DFT results

crystal; system; theory; remark; thermodynamic transition level ε(+2/0) relative to the Si valence band maximum [eV]; thermodynamic transition level ε(+1/0) relative to the Si valence band maximum [eV]
O vacancy with added 2 H near the interface of HfO2/SiO2 on Si(001); 0.1 Å into amorphous SiO2 from interface 1, the upper Si(001) face against SiO2; TASK; "one site in one model; one charge is only metastable; the passivant doesn't stay bonded at the defect; the same calculation in HSE06 missed its lab check"; -1.47; -3.12